According to r2SCAN on HSE06 geometries, substitutional Cr on the Al site in α-aluminium oxide in R-3c (charge 0, spin 3/2, about C3 symmetry, nucleus: O with 3 Al at 1.85 to 1.99 Å and 1 Cr at 1.99 Å, 1.99 Å from the atom with the most spin, mean of 3 alike) has a ¹⁷O quadrupole coupling constant of 2.35 MHz and an integrated spin magnetization in the atom's Voronoi volume of 0.019 electrons. According to r2SCAN on HSE06 geometries, Cu on Hf's site in monoclinic HfO2 in P21/c (charge -1, spin 1, about C1 symmetry, nucleus: O with 1 Cu at 1.92 Å and 2 Hf at 2.03 to 2.10 Å, 1.92 Å from the atom with the most spin, mean of 2 alike) (remark: the ground state is unsure) has a ¹⁷O quadrupole coupling constant of -4.66 MHz and an integrated spin magnetization in the atom's Voronoi volume of 0.178 electrons. At the HSE level, a missing Si atom in zircon-type hafnium(IV) silicate (charge 0, spin 1, about C1 symmetry, nucleus: O with 1 Si at 1.63 Å and 2 Hf at 2.15 to 2.23 Å, 3.28 Å from the atom with the most spin) (remark: a lower, rearranged state exists; the state is in doubt; the sign means little, as η is near 1) shows a ¹⁷O quadrupole coupling constant of -2.61 MHz and an electric field gradient asymmetry parameter of 0.93. At the r2SCAN on HSE06 geometries level, interstitial F next to interstitial H in monoclinic ZrO2 in P21/c (charge +1, spin 1/2, about C1 symmetry, nucleus: O with 3 Zr at 2.07 to 2.18 Å and 1 O at 2.25 Å, 2.25 Å from the atom with the most spin) shows a ¹⁷O quadrupole coupling constant of -3.11 MHz and an integrated spin magnetization in the atom's Voronoi volume of 0.214 electrons. At the DD-PBE0 on HSE06 geometries level, substitutional Cu on the Hf site in monoclinic ordered Hf$_{0.5}$Zr$_{0.5}$O$_{2}$ in Pc (polar orthorhombic phase, Hf and Zr in alternate (001) planes, charge -2, spin 1/2, about C1 symmetry, nucleus: O with 2 Zr at 1.95 to 2.05 Å and 1 Cu at 2.21 Å, 2.21 Å from the atom with the most spin) (remark: the sign means little, as η is near 1) shows a ¹⁷O quadrupole coupling constant of 1.08 MHz. According to r2SCAN on HSE06 geometries, substitutional Mg on the Si site neighboring substitutional N on the O site in alpha-quartz silicon(IV) oxide in P3$_{2}$21 (charge +1, spin 1, about C1 symmetry, nucleus: O with 1 N at 1.25 Å and 1 Si at 1.83 Å, 1.25 Å from the atom with the most spin) has a ¹⁷O quadrupole coupling constant of -10.9 MHz and an integrated spin magnetization in the atom's Voronoi volume of 0.473 electrons. According to r2SCAN on HSE06 geometries, a missing O atom in rutile germanium oxide in P4$_{2}$/mnm (charge +1, spin 1/2, about C2v symmetry, nucleus: O with 3 Ge at 1.86 to 1.95 Å, 1.86 Å from the atom with the most spin) (remark: this charge is never the stable one) has a ¹⁷O quadrupole coupling constant of 8.95 MHz and an integrated spin magnetization in the atom's Voronoi volume of 0.097 electrons. According to r2SCAN on HSE06 geometries, interstitial N in beta-Ga2O3 in C2/m (charge 0, spin 1/2, about C1 symmetry, nucleus: O with 3 Ga at 1.83 to 1.94 Å, 2.88 Å from the atom with the most spin) has a ¹⁷O quadrupole coupling constant of 5.39 MHz and an integrated spin magnetization in the atom's Voronoi volume of 0.014 electrons.